Task: estimate the DFT-PBEsol result for Al2InP2Sb (P3m1, No. 156).
Answer: average volume per atom 24.8 Å^3/atom

Q: What does DFT-PBE give for AsIn8N7 (Cm, No. 8) (-1% biaxial strain parallel to (100))?
A: The average volume per atom is 17.2 Å^3/atom.

Task: estimate the PET-OMat-S (machine-learned potential) result for AgIn (P3m1).
Answer: average volume per atom 21.8 Å^3/atom

Q: What does DFT-PBEsol give for LaSc (P4/mmm, No. 123) (+2% biaxial strain parallel to (001))?
A: The average volume per atom is 28.9 Å^3/atom.

Q: What does PET-OMat-S (machine-learned potential) give for Cd2Co3Cu3N2 (P-4m2, No. 115) (+1.6% biaxial strain parallel to (001))?
A: The average volume per atom is 12.1 Å^3/atom.

Q: What does DFT-PBEsol give for C3Sn5 (P-43m, No. 215)?
A: The average volume per atom is 20.0 Å^3/atom.

Q: What does PET-OMat-S (machine-learned potential) give for MoSi8VW2 (Cmmm, No. 65)?
A: The average volume per atom is 13.5 Å^3/atom.

Q: What does GFN1-xTB (tight binding) give for ordered Sn0.6Ge0.3Si0.1 (R3m, No. 160) (+0.8% biaxial strain parallel to (0001))?
A: The average volume per atom is 29.7 Å^3/atom.